Computed values

Within DFT (r2SCAN), cubic Sn4CaSr (space group F-43m, cubic) is found to have a permittivity at 633 nm (ε1) of -14 and a permittivity at 633 nm (ε2) of 7.7.
Within DFT (r2SCAN), ScAu4Zn3 (space group P4/mmm) is found to have a permittivity at 633 nm (ε1) of -9.7 and a permittivity at 633 nm (ε2) of 14.
Within DFT (r2SCAN), tetragonal Ru2LaSrSi2 (space group P4mm, tetragonal) is found to have a permittivity at 633 nm (ε1) of 5.6 and a permittivity at 633 nm (ε2) of 15.
Ta2Nb5Ga (space group I4/mmm) was studied in DFT (r2SCAN), where its permittivity at 633 nm (ε1) equals -12 and its permittivity at 633 nm (ε2) equals 24.
Within DFT (r2SCAN), orthorhombic PtNiCo (space group Imm2, orthorhombic) is found to have a permittivity at 633 nm (ε1) of -13 and a permittivity at 633 nm (ε2) of 27.
Within DFT (r2SCAN), monoclinic Zn3Cu7Ca2 (space group P2/m, monoclinic) is found to have a permittivity at 633 nm (ε1) of -15 and a permittivity at 633 nm (ε2) of 6.3.
orthorhombic InAgHf (space group Cmcm, orthorhombic) was studied in DFT (r2SCAN), where its permittivity at 633 nm (ε1) equals 6.0 and its permittivity at 633 nm (ε2) equals 24.
Within DFT (r2SCAN), tetragonal Al4ZnNi2Zr (space group I4/mmm, tetragonal) is found to have a permittivity at 633 nm (ε1) of 5.8 and a permittivity at 633 nm (ε2) of 15.
Within DFT (r2SCAN), tetragonal Au2AgMg3 (space group P4/mmm, tetragonal) is found to have a permittivity at 633 nm (ε1) of -30 and a permittivity at 633 nm (ε2) of 17.
Within DFT (r2SCAN), Ti2AuGa (space group P4/mmm) is found to have a permittivity at 633 nm (ε1) of 2.9 and a permittivity at 633 nm (ε2) of 17.
hexagonal Ag3MgBa (space group P63/mmc, hexagonal) was studied in DFT (r2SCAN), where its permittivity at 633 nm (ε1) equals -12 and its permittivity at 633 nm (ε2) equals 14.
Within DFT (r2SCAN), Sc2Ir5Sn (space group Pbam) is found to have a permittivity at 633 nm (ε1) of 15 and a permittivity at 633 nm (ε2) of 26.
Within DFT (r2SCAN), tetragonal In3Pt12Sb (space group P4/mmm, tetragonal) is found to have a permittivity at 633 nm (ε1) of -2.0 and a permittivity at 633 nm (ε2) of 40.
Within DFT (r2SCAN), CrRhPt2 (space group P4/mmm) is found to have a permittivity at 633 nm (ε1) of -5.7 and a permittivity at 633 nm (ε2) of 28.
Within DFT (r2SCAN), tetragonal Mo4Sc (space group I4/m, tetragonal) is found to have a permittivity at 633 nm (ε1) of -1.9 and a permittivity at 633 nm (ε2) of 31.
trigonal Hf4CP2N (space group P-3m1, trigonal) was studied in DFT (r2SCAN), where its permittivity at 633 nm (ε1) equals 2.9 and its permittivity at 633 nm (ε2) equals 18.